## Li2MnO3 (space group P31m)
r2SCAN+U results
ρ: 3.63 g/cm³
lab value: Li2MnO3 (monoclinic C/2m, C2/m): density = 3.868 g/cm³ (powder, pycnometry)

## Zn(OH)2 (space group P21), NSP calculation
r2SCAN+rVV10 results
ρ: 3.94 g/cm³
E_coh: 3.69 eV/atom
lab value: Zn(OH)2 (orthorhombic, P212121): density = 3.05 g/cm³ (298 K)

## Os4Be2Si3 (space group Cmmm)
r2SCAN results
ρ: 13.48 g/cm³
formation energy ΔE_cp relative to the most competing phases: 58 meV per atom
E_coh: 6.38 eV/atom
DOS at E_F: 0.35 per eV per atom

## Rb3(OH)3·2H2O (space group P1)
r2SCAN+rVV10 results
ΔE_f: -1.3 eV/atom

## CsNa2BP2 (space group R-3m)
r2SCAN+rVV10 results
ρ: 2.49 g/cm³
formation energy ΔE_cp relative to the most competing phases: 40 meV per atom
E_coh: 3.23 eV/atom

## Cs3V2O5F4 (space group P-1)
r2SCAN results
magnetic moment per atom: 0.0 μB/atom

## AlRhF8 (space group C2/m)
r2SCAN results
V/N: 12 Å³ per atom

## Mg3OCl4 (space group Ima2)
PBE results
ρ: 1.56 g/cm³
E_coh: 3.67 eV/atom

## LuTeBr (space group P4/mmm)
HSE06 results
theoretical E_g^dir: 1.35 eV

## RhTe6Cl3 (space group R-3c)
r2SCAN+rVV10 results
magnetic moment per atom: 0.0 μB/atom

## Cs2Mn4SnSb2 (space group I4/mmm)
r2SCAN+rVV10 results
V/N: 29 Å³ per atom

## MnFePd2 (space group I4/mmm)
r2SCAN results
V/N: 14 Å³ per atom

## Cs2BiInBr6 (space group I4/m)
r2SCAN results
magnetic moment per atom: 0.0 μB/atom

## Na2CdS2 (space group Pccn)
r2SCAN results
magnetic moment per atom: 0.0 μB/atom

## Rb2Al2Sb2O7 (space group P-3m1)
HSE06 results
theoretical E_g^dir: 4.79 eV

## BaAgO2Cl (space group Cmcm)
r2SCAN+rVV10 results
V/N: 21 Å³ per atom

## NaPrTc2O6 (space group Pmn21)
r2SCAN results
remark: 4f moments left out
maximum magnetic moment on an individual atom: 1.50 Bohr magnetons
saturation magnetic polarisation J_s: 0.00 T
ferromagnetic stabilization energy relative to the lowest competing magnetic order: -272 meV per magnetic atom

## Bi2MnCrO6 (space group P1)
r2SCAN+U results
ΔE_f: -1.8 eV/atom

## Li11Fe2N7 (space group C2)
r2SCAN results
V/N: 9 Å³ per atom

## SrFeO4 (space group I41/amd)
r2SCAN+U results
ΔE_f: -1.6 eV/atom

## CsZnMnF6 (space group Imma)
r2SCAN results
V/N: 16 Å³ per atom

## CrAs2O7 (space group P1), element: Na
r2SCAN+U results
average Na binding energy at interstitial sites: 4.62 eV/atom
average sodium insertion voltage: 4.62 V
volume expansion upon Na insertion: 10.8 %

## TiVAl6 (space group P4/mmm)
PBE results
incompressibility: 113 GPa

## Ba2CuGaS4 (space group Fddd)
PBE results
ρ: 4.44 g/cm³
formation energy ΔE_cp relative to the most competing phases: 60 meV per atom
E_coh: 4.07 eV/atom

## BaFe2S3 (space group Amm2)
r2SCAN results
ρ: 4.25 g/cm³
E_coh: 4.61 eV/atom

## Rb2GaTiCl6 (space group C2/m)
r2SCAN+U results
maximum magnetic moment on an individual atom: 0.84 Bohr magnetons
saturation magnetic polarisation J_s: 0.04 T
ferromagnetic stabilization energy relative to the lowest competing magnetic order: 0.0 meV per magnetic atom

## double perovskite Ba2NiWO6
PBE results
maximum magnetic moment on an individual atom: 1.56 Bohr magnetons
saturation magnetic polarisation J_s: 0.00 T
ferromagnetic stabilization energy relative to the lowest competing magnetic order: -45 meV per magnetic atom
lab value: ordered moment = 2.3 μB (perovskite, for Ni, neutron diffraction)

## GdCo2B2 (space group I4/mmm)
r2SCAN results
elastic shear modulus: 109 GPa
Young's modulus E: 264 GPa

## EuIr3Si2 (space group Imma)
PBE results
incompressibility: 182 GPa

## Be4OF6 (space group P63mc)
r2SCAN+rVV10 results
ΔE_f: -3.4 eV/atom

## CsTlIn2Te4 (space group I422)
HSEsol results
V/N: 35 Å³ per atom

## Ca6Ni2Sn (space group Immm)
r2SCAN results
ΔE_f: -0.2 eV/atom